Computed values

crystal & case & theory & remark & solute binding energy relative to an interstitial site in bulk Cu, negative if bound [eV] \\
\hline
C solute at the Σ3 (111)[1-10] STGB in fcc Cu & replacing copper 0.9 Å from the grain-boundary plane, one solute atom for every 0.66 nm² & r2SCAN & this method missed its lab check; the solute relaxes over 1 Å off that site & 1.01 \\